Simulation summary

| compound | system | theory | mean r(Nb–O) to the ligand's sulfuryl O [Å] | ⟨r(Nb–O_oxo)⟩ [Å] | Nb–water bond distance (avg.) [Å] | total number of HBs donated to the outer solvating waters | nHB accepted from outer-shell waters |
|---|---|---|---|---|---|---|---|
| [NbO(HSO4)(SO4)(H2O)3] in aqueous solution | pentagonal bipyramidal, singlet, ligand bound by 3 sulfuryl O, protonated at sulfuryl O; ligand, in any protonation state: sulfate | B3LYP-D4/C-PCM with 12 explicit outer waters | 2.191 | 1.720 | 2.133 | 5 | 3 |